- Sn2LaKO6 (space group Pmn2_1, orthorhombic): DFT-r2SCAN density 6.39 g/cm³, energy above competing phases 35 meV/atom, cohesive energy 5.18 eV/atom
- rutile vanadium dioxide (space group P4_2/mnm, tetragonal): r2SCAN+rVV10 net magnetic moment 0.3 μB per atom
- Te3I2 (space group C2/m): optB86b-vdW formation energy 0.1 eV per atom
- HgWO4 (space group P2/c): DFT-r2SCAN net magnetic moment 0.0 μB per atom